crystal & case & functional & remark & log10 of the net turnover frequency in s⁻¹ at 150 °C, neglecting competing reactions & log10 of the net turnover frequency in s⁻¹ at 250 °C, neglecting competing reactions & log10 of the net turnover frequency in s⁻¹ at 350 °C, neglecting competing reactions \\
\hline
a-SiO$_2$ with an OH site density of 4.1 sites/nm² & reaction [C5H15N2Si]* + Ru(tmm)(CO)3 → [C5H15N2Si]Ru(tmm)(CO)2* + CO (Ru(tmm)(CO)3 = tricarbonyl(trimethylenemethane)ruthenium) at a full inhibitor layer of tris(dimethylamino)(methyl)silane (bound by SiMe(NMe2)3 + H* → SiC5H15N2* + C2H7N; 1.4 per nm²), less one molecule per cell,, 1.45 nm² cell, gas at 10 Pa & transition-state theory on ωB97M-V//r2SCAN+rVV10 & not checked against measurements; an unconfirmed saddle; one patch of a glass that a learned potential made; the slab has a lower form; with estimated vibrations & -21.6 & -17.7 & -15.1 \\